Relaxed structures from a DFT study of Ni on Zr's site at the coherent twin boundary through the cations on (111) in ZrN (Fm-3m)

They can include metastable forms and reference structures, such as a clean host or a free molecule. Learned potentials proposed many of the starting structures, and made any amorphous part.

A guest at one site (N126NiZr125), relaxed in r2SCAN:
252
Lattice="9.7285 0 0 -4.8643 8.4252 0 0 0 37.2119" pbc="T T T"
Zr 1.621 0.936 1.267
Zr 4.864 0.94 1.27
Zr 8.107 0.94 1.27
Zr -0.003 3.742 1.27
Zr 3.246 3.742 1.27
Zr 6.486 3.745 1.264
Zr -1.625 6.551 1.27
Zr 1.621 6.553 1.256
Zr 4.868 6.551 1.27
N 0.003 1.871 2.591
N 3.24 1.871 2.591
N 6.486 1.873 2.584
N -1.622 4.68 2.584
N 1.621 4.674 2.577
N 4.865 4.68 2.584
N -3.243 7.492 2.591
N -0.006 7.493 2.577
N 3.249 7.493 2.577
Zr 0.004 0.002 3.913
Zr 3.239 0.002 3.913
Zr 1.621 2.804 3.913
Zr 4.871 2.812 3.909
Zr 8.101 2.812 3.909
Zr 0.006 5.62 3.893
Zr 3.237 5.62 3.893
Zr 6.486 5.609 3.909
Zr 1.621 8.418 3.893
N 1.621 6.553 5.199
N 1.621 0.936 5.258
N 4.857 0.944 5.252
N 8.114 0.944 5.252
N -0.003 3.735 5.252
N 3.246 3.735 5.252
N 6.486 3.745 5.257
N -1.632 6.555 5.252
N 4.874 6.555 5.252
Zr 1.621 4.713 6.527
Zr 0.028 7.473 6.527
Zr 3.215 7.473 6.527
Zr 0.035 1.852 6.613
Zr 3.208 1.852 6.613
Zr 6.486 1.873 6.561
Zr -1.622 4.68 6.561
Zr 4.865 4.68 6.561
Zr -3.243 7.529 6.613
N 6.486 0.002 7.845
N 1.621 2.895 7.783
N -0.002 5.616 7.845
N 3.245 5.616 7.845
N -1.547 8.382 7.783
N 4.79 8.382 7.783
N -1.602 2.797 7.856
N 4.845 2.797 7.856
N -3.243 5.639 7.856
Zr 4.847 0.904 9.231
Zr 8.125 0.904 9.231
Zr 0.037 3.745 9.231
Zr 3.206 3.745 9.231
Zr 6.486 3.745 9.247
Zr -1.602 6.584 9.231
Zr 1.621 6.553 9.241
Zr 4.845 6.584 9.231
Ni 1.621 0.936 10.037
N 6.486 0.002 10.643
N -1.6 2.796 10.637
N 4.843 2.796 10.637
N 1.621 2.874 10.649
N -3.243 5.641 10.637
N -0.001 5.616 10.643
N 3.244 5.616 10.643
N -1.565 8.392 10.649
N 4.808 8.392 10.649
Zr 0.005 1.869 11.918
Zr 3.238 1.869 11.918
Zr 6.486 1.87 11.929
Zr -1.62 4.682 11.929
Zr 1.621 4.698 11.949
Zr 4.863 4.682 11.929
Zr -3.243 7.495 11.918
Zr 0.015 7.48 11.949
Zr 3.228 7.48 11.949
N 4.855 0.945 13.235
N 8.116 0.945 13.235
N -0.003 3.732 13.235
N 3.246 3.732 13.235
N 6.486 3.745 13.228
N -1.633 6.557 13.235
N 1.621 6.553 13.246
N 4.876 6.557 13.235
N 1.621 0.936 13.26
Zr 1.621 2.81 14.587
Zr 4.874 2.814 14.588
Zr 8.097 2.814 14.588
Zr 0.006 5.62 14.587
Zr 3.237 5.62 14.587
Zr 6.486 5.605 14.588
Zr -1.62 8.424 14.587
Zr 1.621 8.418 14.587
Zr 4.863 8.424 14.587
N 0.002 1.871 15.905
N 3.241 1.871 15.905
N 6.486 1.867 15.91
N -1.617 4.683 15.91
N 1.621 4.68 15.917
N 4.86 4.683 15.91
N -3.243 7.491 15.905
N 0 7.489 15.917
N 3.243 7.489 15.917
Zr 1.621 0.936 17.23
Zr 4.864 0.94 17.222
Zr 8.107 0.94 17.222
Zr -0.003 3.742 17.222
Zr 3.246 3.742 17.222
Zr 6.486 3.745 17.221
Zr -1.625 6.551 17.222
Zr 1.621 6.553 17.227
Zr 4.868 6.551 17.222
N 6.486 0 18.548
N 1.621 2.811 18.549
N 0 5.617 18.548
N 3.243 5.617 18.548
N -1.619 8.424 18.549
N 4.862 8.424 18.549
N -1.623 2.809 18.554
N 4.865 2.809 18.554
N -3.243 5.615 18.554
Zr 0.002 1.871 19.877
Zr 3.241 1.871 19.877
Zr 6.486 1.87 19.879
Zr -1.619 4.682 19.879
Zr 1.621 4.68 19.88
Zr 4.862 4.682 19.879
Zr -3.243 7.491 19.877
Zr -0.001 7.489 19.88
Zr 3.243 7.489 19.88
N 1.621 0.936 21.196
N 4.863 0.938 21.191
N 8.108 0.938 21.191
N -0.001 3.743 21.191
N 3.244 3.743 21.191
N 6.486 3.745 21.188
N -1.623 6.553 21.191
N 1.621 6.553 21.19
N 4.866 6.553 21.191
Zr -1.623 2.809 22.513
Zr 1.621 2.812 22.511
Zr 4.866 2.809 22.513
Zr -3.243 5.615 22.513
Zr 0.001 5.617 22.513
Zr 3.242 5.617 22.513
Zr -1.618 8.423 22.511
Zr 1.621 8.424 22.513
Zr 4.861 8.423 22.511
N 0.002 1.871 23.862
N 3.24 1.871 23.862
N 6.486 1.871 23.863
N -1.62 4.681 23.863
N 1.621 4.678 23.864
N 4.863 4.681 23.863
N -3.243 7.492 23.862
N -0.002 7.49 23.864
N 3.245 7.49 23.864
Zr 1.621 0.936 25.174
Zr 4.865 0.937 25.171
Zr 8.106 0.937 25.171
Zr -0.001 3.745 25.171
Zr 3.244 3.745 25.171
Zr 6.486 3.745 25.168
Zr -1.621 6.552 25.171
Zr 1.621 6.553 25.167
Zr 4.864 6.552 25.171
N -0.001 0 26.45
N 3.244 0 26.45
N 6.486 -0.001 26.451
N -1.622 2.809 26.451
N 1.621 2.809 26.45
N 4.865 2.809 26.451
N -3.243 5.616 26.451
N 0 5.617 26.451
N 3.242 5.617 26.451
Zr 0 1.872 27.852
Zr 3.243 1.872 27.852
Zr 6.486 1.872 27.853
Zr -1.621 4.681 27.853
Zr 1.621 4.681 27.853
Zr 4.864 4.681 27.853
Zr -3.243 7.489 27.852
Zr 0.001 7.489 27.853
Zr 3.242 7.489 27.853
N 0 0 29.255
N 3.243 0 29.255
N 6.486 0 29.254
N -1.622 2.809 29.254
N 1.621 2.809 29.255
N 4.865 2.809 29.254
N -3.243 5.616 29.254
N 0 5.617 29.254
N 3.243 5.617 29.254
Zr 1.621 0.936 30.532
Zr 4.865 0.937 30.532
Zr 8.106 0.937 30.532
Zr -0.001 3.745 30.532
Zr 3.244 3.745 30.532
Zr 6.486 3.745 30.536
Zr -1.621 6.552 30.532
Zr 1.621 6.553 30.533
Zr 4.864 6.552 30.532
N 0.001 1.871 31.84
N 3.241 1.871 31.84
N 6.486 1.872 31.842
N -1.621 4.681 31.842
N 1.621 4.68 31.839
N 4.864 4.681 31.842
N -3.243 7.491 31.84
N -0.001 7.49 31.839
N 3.244 7.49 31.839
Zr -0.001 0 33.194
Zr 3.243 0 33.194
Zr 6.486 -0.001 33.193
Zr -1.621 2.808 33.193
Zr 1.621 2.809 33.194
Zr 4.864 2.808 33.193
Zr -3.243 5.617 33.193
Zr 0 5.617 33.193
Zr 3.242 5.617 33.193
N 1.621 0.936 34.512
N 4.864 0.937 34.513
N 8.107 0.937 34.513
N -0.001 3.744 34.513
N 3.244 3.744 34.513
N 6.486 3.745 34.515
N -1.622 6.552 34.513
N 1.621 6.553 34.514
N 4.865 6.552 34.513
Zr 0 1.872 35.826
Zr 3.242 1.872 35.826
Zr 6.486 1.87 35.827
Zr -1.62 4.682 35.827
Zr 1.621 4.679 35.822
Zr 4.863 4.682 35.827
Zr -3.243 7.49 35.826
Zr -0.001 7.49 35.822
Zr 3.244 7.49 35.822
N 3.244 -0.001 37.155
N 6.486 0.001 37.153
N 9.727 -0.001 37.155
N -1.62 2.808 37.15
N 1.621 2.81 37.155
N 4.863 2.808 37.15
N -3.243 5.618 37.15
N -0.001 5.616 37.153
N 3.244 5.616 37.153

A guest at one site (N126NiZr125), relaxed in r2SCAN:
252
Lattice="9.7285 0 0 -4.8643 8.4252 0 0 0 37.2119" pbc="T T T"
Ni 1.621 0.936 0.452
Zr 1.621 6.553 1.248
Zr 4.806 0.945 1.296
Zr 8.165 0.945 1.296
Zr 0.022 3.69 1.296
Zr 3.221 3.69 1.296
Zr 6.486 3.745 1.286
Zr -1.658 6.599 1.296
Zr 4.9 6.599 1.296
N 6.486 1.857 2.569
N -1.608 4.688 2.569
N 1.621 4.682 2.586
N 4.851 4.688 2.569
N 0.001 7.489 2.586
N 3.242 7.489 2.586
N -0.054 1.904 2.665
N 3.297 1.904 2.665
N -3.243 7.426 2.665
Zr 0.033 0.019 3.856
Zr 3.209 0.019 3.856
Zr 6.486 0.002 3.902
Zr 1.621 2.77 3.856
Zr 4.918 2.839 3.947
Zr 8.053 2.839 3.947
Zr -0.002 5.616 3.902
Zr 3.245 5.616 3.902
Zr 6.486 5.555 3.947
N 1.621 0.936 5.254
N 4.849 0.927 5.254
N 8.123 0.927 5.254
N 0.016 3.736 5.254
N 3.227 3.736 5.254
N 6.486 3.745 5.323
N -1.621 6.571 5.254
N 1.621 6.553 5.252
N 4.864 6.571 5.254
Zr -0.001 1.873 6.573
Zr 3.244 1.873 6.573
Zr 6.486 1.887 6.573
Zr -1.634 4.673 6.573
Zr 1.621 4.69 6.574
Zr 4.877 4.673 6.573
Zr -3.243 7.488 6.573
Zr 0.008 7.485 6.574
Zr 3.235 7.485 6.574
N 0.001 0.001 7.84
N 3.241 0.001 7.84
N 6.486 0.001 7.846
N 1.621 2.807 7.84
N 0 5.617 7.846
N 3.243 5.617 7.846
N -1.617 2.806 7.854
N 4.86 2.806 7.854
N -3.243 5.622 7.854
Zr 1.621 0.936 9.247
Zr 4.864 0.934 9.247
Zr 8.108 0.934 9.247
Zr 0.002 3.745 9.247
Zr 3.241 3.745 9.247
Zr -1.62 6.554 9.247
Zr 4.863 6.554 9.247
Zr 6.486 3.745 9.258
Zr 1.621 6.553 9.252
N 3.244 -0.001 10.649
N 9.728 -0.001 10.649
N 1.621 2.81 10.649
N 6.486 0 10.651
N -1.62 2.807 10.652
N 4.862 2.807 10.652
N -3.243 5.619 10.652
N 0 5.617 10.651
N 3.243 5.617 10.651
Zr 0 1.872 11.931
Zr 3.243 1.872 11.931
Zr 6.486 1.872 11.934
Zr -1.621 4.681 11.934
Zr 1.621 4.681 11.937
Zr 4.864 4.681 11.934
Zr -3.243 7.489 11.931
Zr 0.001 7.489 11.937
Zr 3.242 7.489 11.937
N 1.621 0.936 13.237
N 4.864 0.938 13.239
N 8.107 0.938 13.239
N -0.001 3.743 13.239
N 3.244 3.743 13.239
N 6.486 3.745 13.239
N -1.623 6.552 13.239
N 1.621 6.553 13.239
N 4.866 6.552 13.239
Zr 0 0 14.588
Zr 3.243 0 14.588
Zr -1.621 2.808 14.59
Zr 1.621 2.808 14.588
Zr 4.864 2.808 14.59
Zr -3.243 5.617 14.59
Zr 0.002 5.618 14.589
Zr 3.241 5.618 14.589
Zr 1.621 8.423 14.589
N 0 1.872 15.911
N 3.242 1.872 15.911
N 6.486 1.872 15.911
N -1.621 4.681 15.911
N 1.621 4.68 15.913
N 4.864 4.681 15.911
N -3.243 7.49 15.911
N -0.001 7.489 15.913
N 3.243 7.489 15.913
Zr 1.621 0.936 17.223
Zr 4.865 0.937 17.224
Zr 8.106 0.937 17.224
Zr -0.001 3.745 17.224
Zr 3.244 3.745 17.224
Zr 6.486 3.745 17.223
Zr -1.621 6.552 17.224
Zr 1.621 6.553 17.224
Zr 4.864 6.552 17.224
N 0 0 18.55
N 3.243 0 18.55
N 6.486 -0.001 18.552
N -1.622 2.809 18.552
N 1.621 2.808 18.55
N 4.865 2.809 18.552
N -3.243 5.616 18.552
N 0.001 5.617 18.552
N 3.242 5.617 18.552
Zr 0.001 1.872 19.879
Zr 3.242 1.872 19.879
Zr 6.486 1.873 19.879
Zr -1.622 4.68 19.879
Zr 1.621 4.68 19.879
Zr 4.865 4.68 19.879
Zr -3.243 7.49 19.879
Zr 0 7.489 19.879
Zr 3.243 7.489 19.879
N 1.621 0.936 21.192
N 4.865 0.936 21.192
N 8.107 0.936 21.192
N 0 3.745 21.192
N 3.243 3.745 21.192
N 6.486 3.745 21.191
N -1.621 6.553 21.192
N 1.621 6.553 21.193
N 4.864 6.553 21.192
Zr 0 0 22.514
Zr 3.243 0 22.514
Zr 6.486 0 22.513
Zr -1.621 2.808 22.513
Zr 1.621 2.808 22.514
Zr 4.864 2.808 22.513
Zr -3.243 5.617 22.513
Zr 0 5.617 22.513
Zr 3.243 5.617 22.513
N 0 1.873 23.863
N 3.243 1.873 23.863
N 6.486 1.872 23.864
N -1.621 4.681 23.864
N 1.621 4.681 23.864
N 4.864 4.681 23.864
N -3.243 7.488 23.863
N 0.001 7.489 23.864
N 3.242 7.489 23.864
Zr 1.621 0.936 25.168
Zr 4.864 0.937 25.17
Zr 8.107 0.937 25.17
Zr -0.001 3.744 25.17
Zr 3.244 3.744 25.17
Zr 6.486 3.745 25.169
Zr -1.622 6.553 25.17
Zr 1.621 6.553 25.171
Zr 4.865 6.553 25.17
N 0 0 26.453
N 3.243 0 26.453
N -1.621 2.808 26.451
N 1.621 2.809 26.453
N 4.863 2.808 26.451
N -3.243 5.618 26.451
N 0.001 5.617 26.452
N 3.242 5.617 26.452
N 1.621 8.424 26.452
Zr 0.001 1.872 27.854
Zr 3.242 1.872 27.854
Zr 6.486 1.873 27.854
Zr -1.622 4.68 27.854
Zr 1.621 4.681 27.854
Zr 4.865 4.68 27.854
Zr -3.243 7.49 27.854
Zr 0 7.489 27.854
Zr 3.243 7.489 27.854
N 6.486 0 29.257
N 1.621 2.811 29.257
N 4.867 2.81 29.252
N 8.105 2.81 29.252
N 0 5.617 29.257
N 3.243 5.617 29.257
N 6.486 5.614 29.252
N -1.619 8.424 29.257
N 4.862 8.424 29.257
Zr 1.621 0.936 30.529
Zr 4.866 0.942 30.53
Zr 8.106 0.942 30.53
Zr -0.006 3.743 30.53
Zr 3.249 3.743 30.53
Zr 6.486 3.745 30.548
Zr -1.626 6.549 30.53
Zr 4.869 6.549 30.53
Zr 1.621 6.553 30.526
N 0.003 1.87 31.846
N 3.24 1.87 31.846
N 6.486 1.862 31.839
N -1.613 4.686 31.839
N 1.621 4.682 31.833
N 4.856 4.686 31.839
N -3.243 7.493 31.846
N 0.001 7.488 31.833
N 3.241 7.488 31.833
Zr 6.486 0.001 33.198
Zr 1.621 2.816 33.194
Zr 4.873 2.813 33.19
Zr 8.098 2.813 33.19
Zr -0.001 5.616 33.198
Zr 3.244 5.616 33.198
Zr 6.486 5.607 33.19
Zr -1.615 8.421 33.194
Zr 4.858 8.421 33.194
N 1.621 0.936 34.484
N 4.851 0.945 34.522
N 8.12 0.945 34.522
N -0.001 3.729 34.522
N 3.244 3.729 34.522
N 6.486 3.745 34.533
N -1.635 6.56 34.522
N 1.621 6.553 34.511
N 4.878 6.56 34.522
Zr -0.001 1.873 35.837
Zr 3.244 1.873 35.837
Zr 6.486 1.859 35.833
Zr -1.61 4.687 35.833
Zr 1.621 4.697 35.793
Zr 4.853 4.687 35.833
Zr -3.243 7.488 35.837
Zr 0.014 7.481 35.793
Zr 3.229 7.481 35.793
N 1.621 2.88 37.134
N -1.559 8.389 37.134
N 4.802 8.389 37.134
N 6.486 0.007 37.17
N -1.617 2.806 37.16
N 4.86 2.806 37.16
N -3.243 5.622 37.16
N -0.006 5.613 37.17
N 3.249 5.613 37.17
